Simulation summary

compound; symmetry; case; theory; remark; result
SrZrSi₂O₇; C2, #5; -; r2SCAN; signs depend on the cell's orientation; "electronic part of the linear electro-optic coefficient r41 0.59 pm/V; electronic part of the linear electro-optic coefficient r43 -0.31 pm/V; electronic part of the linear electro-optic coefficient r32 -0.33 pm/V; electronic part of the linear electro-optic coefficient r22 0.67 pm/V; electronic part of the linear electro-optic coefficient r52 0.58 pm/V; electronic part of the linear electro-optic coefficient r63 0.56 pm/V"
TlGeI₃; Pnma, #62; -; r²SCAN+rVV10; -; "F_vib(50 K) 9 meV per atom; F_vib(100 K) -3 meV per atom; F_vib(200 K) -44 meV per atom; F_vib(298 K) -96 meV per atom; F_vib(600 K) -303 meV per atom; F_vib(1000 K) -637 meV per atom"
Sr₃MoO₆; C2/m, #12; -; r2SCAN; -; formation energy from the elements -2.84 eV/atom
Na₂AuAs; Cmcm, #63; -; HSE06 with spin–orbit coupling; -; "undoped electrical conductivity over relaxation time at 600 K 0.014 ×10¹⁸ per Ω m s; undoped electrical conductivity over relaxation time at 900 K 0.23 ×10¹⁸ per Ω m s"
Tm₂Cu(SO₄)₂(TeO₃)₂; P-1, #2; -; r2SCAN; -; "rms displacement of Tm along the a axis at 298 K 0.076 Å; rms displacement of Tm along the b axis at 298 K 0.076 Å; √⟨u_c²⟩ of Tm at 298 K 0.079 Å; rms displacement of Cu along the a axis at 298 K 0.072 Å; rms displacement of Cu along the b axis at 298 K 0.094 Å; √⟨u_c²⟩ of Cu at 298 K 0.088 Å"
SnS₂O₆F₂; P2₁/c, #14; -; HSE06; -; "ion-clamped dielectric constant 2.68; index of refraction 1.64; optical birefringence 0.058; reflectivity below the band gap 0.058; αe 13.3 Å³ per formula unit"
BaIn₂P₂; P6₃/mmc, #194; T = 600 K; r²SCAN+rVV10; -; "phonon frequency at 50% of cumulative κ_lat (grain size 100 nm) 61 cm⁻¹; phonon frequency at 90% of cumulative κ_lat (grain size 100 nm) 112 cm⁻¹"
CoGaTeO6; P42nm; -; HSE06; -; "ion-clamped dielectric constant 4.72; index of refraction 2.17; optical birefringence 0.165; reflectivity below the band gap 0.137; αe 11.9 Å³ per formula unit"